DFT results

Q: What does r²SCAN give for Pt₂LaSb₂ (P2₁/m)?
A: The absorptive part of the interband relative permittivity at 3 eV is 13 and the absorptive part of the interband relative permittivity at 5 eV is 8.3.

Q: What does r²SCAN give for In₂ZnMgBa (I4̄m2)?
A: The absorptive part of the interband relative permittivity at 3 eV is 12 and the absorptive part of the interband relative permittivity at 5 eV is 4.2.